DFT results

Formula	Space group	System	Method	Remark	Core-level Zn 2p binding-energy shift (relative to the perfect crystal) [eV]
InGaZnO₄	No. 10	Al–H complex (Al_Ga–Hᵢ), Ga and Zn ordered in rows, charge +1, atom: Zn with 5 O at 1.93 to 2.25 Å, 2.2 Å from the defect	PBEsol ΔSCF on r2SCAN geometries	such values missed their lab check, which had only other elements	0.66